DFT results

Calculations on the elementary step AlHCl2* + * → AlCl2* + H* on Mo(110) with r2SCAN+rVV10//rev-vdW-DF2 (remark: this method puts whole depositions too far uphill) yield an energy change of the surface reaction, each species adsorbed on its own of -0.19 eV.
With rev-vdW-DF2, we obtain for dissociation of adsorbed BH$_{2}$OC(CF$_{3}$)(CHC(CF$_{3}$)(O)) into adsorbed BHOC(CF$_{3}$)(CHC(CF$_{3}$)(O)) and an adsorbed H atom on the (0001) surface of Ru (remark: not checked against measurements) an energy change of the surface reaction, each species adsorbed on its own of -0.27 eV.